DFT results

β-Si3N4(0001) termination carrying 6.0 NH2 + 6.0 NH per nm², adsorbed product of the step N-AlMe(OiPr)* + NH3 → N-Al(NH2)(OiPr)* + CH4 (earlier: AlMe2(OiPr) monomer binds at N-H and loses Me as CH4), coverage 0.67 × 10¹⁴ cm⁻² / r2SCAN on r2SCAN+rVV10 geometries (remark: the product may have lower forms) / vacuum-level shift upon adsorption (vs. the adsorbate-free surface): 0.24 eV
the 180° domain wall on (31-40) in wurtzite MgTe, an IDB* with a kink every 3½ cells, whose step moves those kinks, at -3% biaxial strain across the polar axis / r2SCAN+rVV10 (remark: not checked against measurements) / σDW: 105.1 mJ/m² / Peierls barrier of the domain wall per unit area: 51.9 mJ/m² / field for barrierless sideways motion of the domain wall as a whole at T = 0 K: 19 MV/cm / ΔP across the domain wall: 96.2 μC cm⁻²
Al-doped tetragonal (P42/nmc) Hf0.5Zr0.5O2 with Al on 6.25% of cation sites and compensating vacancies on 1.56% of O sites, in-plane lattice fixed to the polar phase's (001) plane at -2% biaxial strain, most stable orientation of this phase, one Hf15Zr15Al2O63 special quasirandom structure / DFT (PBEsol) (remark: not checked against measurements) / ⟨ε∞⟩: 5.27
reaction GeH2(NH2)2(g) + e⁻ → GeH(NH2)2(g) + H⁻(g) / CCSD(T)//ωB97X-D3(BJ) (remark: not checked against measurements) / thermochemical threshold at 0 K: 2.78 eV